Computed values

Cs2SnTe4 (Pnma) by HSE06+D3 => computed electronic band gap 1.19 eV
Ga2CaTe4 (I422, #97) by r²SCAN => calculated density 5.16 g cm⁻³, E_hull (compound itself excluded from the hull) 47 meV atom⁻¹, atomization energy per atom 3.20 eV/atom